{"formula": "HgSe₄SiTl₂", "sg": "I4̄2m", "case": "shear strain of +1.2% between the [110] and [001] directions", "xc": "DD-RSH-CAM", "theoretical smallest direct gap [eV]": 1.673}
{"formula": "SrZrO2Se", "sg": "P4mm", "xc": "DD-r2SCANH", "theoretical smallest direct gap [eV]": 4.603}